First-principles data

| formula | space group | system | functional | remark | only thermodynamically stable charge state [e] |
|---|---|---|---|---|---|
| galena (lead monosulfide) | Fm-3m, #225 | cadmium dopant on a lead site | hybrid DFT (HSE06) | this method missed its lab check | 0.00 |
| Ga3AlP4 | P-43m | As on P's site, an ordered alloy | DD-RSH-CAM | - | 0.00 |
| rock-salt lead monoselenide | - | tin dopant on a lead site | hybrid DFT (HSE06) | this method missed its lab check | 0.00 |
| Al4Sb3As | P-43m, #215 | gallium dopant on an aluminum site, chemically ordered alloy | DD-RSH-CAM | - | 0.00 |
| rhombohedral Bi2Se3 | R-3m | As on Bi's site | DD-RSH-CAM | this method missed its lab check | 0.00 |